Computed values

When Y3FeO6 (space group Cmc21) is calculated with r²SCAN+U, with HSE06's ε∞, the largest longitudinal piezoelectric voltage coefficient is 15.8 mV m/N, the largest coupling of a longitudinal thickness vibration is 0.2 %, the largest coupling of a shear thickness vibration is 0.9 % and the largest harvesting figure e31,f²/ε is 0.6 GPa.
We ran an independent-particle absorption spectrum (r²SCAN, shifted to HSE06's gap) on HgZn2S3 (space group Cc) and found that its calculated height of the onset of absorption above the band gap is 0.03 eV.
We ran r2SCAN on VCo2Ni (space group R-3m) and found that its spin polarisation of the current, negative for the minority spin is -10 %, its lowest plasma frequency of any direction is 2.59 eV, its highest plasma frequency of any direction is 2.66 eV, its resistivity times mean free path is 19.1 10⁻¹⁶ Ω m², its resistivity times mean free path, along the best axis is 18.4 10⁻¹⁶ Ω m² and its resistivity times mean free path, along the worst axis is 19.5 10⁻¹⁶ Ω m².
We ran r2SCAN on a (131)-oriented PuRuB4 surface (space group Cmmm) and found that its surface energy is 2.39 J/m2.
When a (010)-oriented KLi2BO3 surface (space group Pnma) is calculated with r²SCAN+rVV10, the ionization energy is 4.89 eV.
We ran r2SCAN on Cd6PdO8 (space group Fm-3m) and found that its bulk modulus is 136 GPa.
When Na2PbBr4 (space group Cmmm) is calculated with HSEsol, the static permittivity is 9.7.
We ran HSEsol on ZnTaO3 (space group P-31m) and found that its energy of formation is -2.32 eV/atom.